Computed values

Crystal  Space group  System  Functional  Remark  Energy of substitution [eV]
MnAl12  Im-3  Re substituting for Mn, 1 in 4  vdW-DF2  -  -0.46
Pt3Ag4  R3  Mg substituting for Ag (site 1 of 2), 1 in 16  PET-OMAD-S (machine-learned potential)  -  -1.58
Ru2CaBa3O9  P-3m1  Hf atom occupying a Ba lattice site (HfBa) (site 1 of 2), 1 out of 6  HSE  doubtful: it includes the strain energy of another functional's geometry  -1.85
Sn4Rh6La  P-6m2  Sb atom occupying a Sn lattice site (SbSn) (9-fold site), 1 out of 12  GGA-PBEsol  -  -0.36
chalcopyrite CuBS2  -  Hg atom occupying a Cu lattice site (HgCu), 1 out of 8  PET-OMat-S (machine-learned potential)  -  2.36
CuBaSeF  P4/nmm  S atom occupying a F lattice site (SF), 1 out of 8  GGA-PBEsol  -  5.14
Hg2PCl2  C2/m  Cu atom occupying a Hg lattice site (CuHg) (next to 1 Cl and 1 P), 1 out of 12  HSE  doubtful: it includes the strain energy of another functional's geometry  0.59
Mo3W2Ta3  R-3m  Nb atom occupying a Ta lattice site (NbTa), 1 out of 12  vdW-DF  doubtful: it includes the strain energy of another functional's geometry  0.13